Computed values

DFT-r2SCAN predicts that Zr6Ta2NbC2N7 (space group #166) has a density of 8.88 g/cm³, an energy above competing phases of 45 meV/atom, a cohesive energy of 7.41 eV/atom and a states at Fermi level of 0.23 per eV per atom.
r²SCAN+rVV10 gives Ta4Ni7Ir7Se2 (space group Immm) (remark: the magnetic order is undecided) a largest atomic moment of 0.48 μB, a magnetisation of 0.05 T, a size of the spin polarisation at Fermi level of 3 % and a lead of parallel spins over the best other order of 0.0 meV per magnetic atom.
DFT-r2SCAN predicts that the (312) surface of Fe6CoPt (space group Pm-3) has a surface energy of 2.30 J/m².
DFT-r2SCAN gives Ti3OsIr (space group #123) (NSP calculation) a formation energy of -0.76 eV per atom.
r²SCAN+U gives Sr2LaFe3O9 (space group #165) a density of 5.94 g/cm³ and an energy above competing phases of -1 meV/atom.
DFT-r2SCAN predicts that CaAgTe2 (space group C2) has a formation energy of -0.98 eV per atom.
DFT-r2SCAN predicts that Pt5Si2 (space group I4/m) has a density of 15.53 g/cm³, a cohesive energy of 6.08 eV/atom and a states at Fermi level of 0.284 per eV per atom.
DFT-HSE06 predicts that KBa3CrTiRu2O12 (space group #67) has a calculated band gap of 0.90 eV.
r²SCAN+rVV10 gives Zn2ScSbN4 (space group #6) a density of 6.23 g/cm³ and a cohesive energy of 4.15 eV/atom.
r²SCAN+rVV10 gives YMg3AsP2 (space group P-3m1) a volume of 22.6 Å³ per atom.
DFT-r2SCAN predicts that Ti4VMoC3N3 (space group #194) has a volume of 9.7 Å³ per atom.
DFT-HSE06 gives Mg3VO4 (space group P2/m) a calculated least direct gap of 3.37 eV, a density of 4.13 g/cm³ and an energy above competing phases of -2 meV/atom.
DFT-r2SCAN predicts that a (021)-oriented surface of LiNi3O4 (space group #65) has a work function of 4.67 eV.
r²SCAN+U predicts that Cs2BiCu3F11 (space group #8) has an energy above competing phases of 35 meV/atom.
r²SCAN+rVV10 predicts that the (100) surface of CsRbCu4F12 (space group Pmn21) has a surface energy of 0.62 J/m².
DFT-HSE06 gives Sc2IrO5 (space group C2/c) a largest atomic moment of 0.49 μB, a magnetisation of 0.00 T and a lead of parallel spins over the best other order of -25 meV per magnetic atom.